DFT results

r2SCAN ΔSCF on r2SCAN+rVV10 geometries predicts that a surface Zn atom (bonded to 4 O; 1.3 Å below the adsorbate-free surface's top heavy atom; one of 2 alike) beside reacted HCl (split into Cl (on Zn) and H (on O)) on hydroxylated (0001) surface of wurtzite ZnO with 5.6 bridging OH groups per nm² (at a coverage of 0.92/nm²) (remark: its lab check passed, but had no case like this; the slab has an unscreened polarization field; other products may be lower) has a Zn 2p3/2 final-state shift vs. the substrate line of 0.19 eV.